Cs3AgF4 (Immm), (100) surface, 10.1 Å film; HISS (remark: doubtful: it includes the strain energy of another functional's geometry); surface energy 0.3 J m⁻²
SnPd5Se (#123), neutral missing Pd atom (v_Pd) (11-fold site), 28-atom host supercell, chemical potentials taken from the elemental phases; PBEsol; defect formation energy 0.5 eV
LiMgN (F-43m), neutral N vacancy, 48-atom cell, from the pure elements; PBEsol+D3(BJ) (remark: doubtful: it includes the strain energy of another functional's geometry); defect formation energy 5.3 eV
Y4P3Se (#139), neutral P self-interstitial (P_i), 32-atom host supercell; HISS; DOS near EF (about ±0.4 eV) 0.201 states/eV per atom
PdPtSi (#6), Ga dopant on a Pt site (Ga_Pt) (site 1 of 3), on 1 of 12 sublattice sites; HSE06; ΔE_sub 2.2 eV
Rb3OI (#194), S dopant on an I site (S_I), on 1 of 6 sublattice sites; HSE06 (remark: doubtful: the k-mesh, or the interpolation on it, may be too coarse); calculated largest energy gap near the Fermi level 1.521 eV
MnSc2MgO6 (#148); PBEsol; harmonic average of the effective mass of holes over crystal directions 2.218 m_e; arithmetic mean of the Voigt and Reuss shear moduli 84.20 GPa; E_Hill 211.0 GPa; elastic constant C11 303.5 GPa; elastic constant C12 122.8 GPa; elastic constant C13 63.04 GPa
Sn4OF6 (P212121); HSE06; calculated band gap 4.1 eV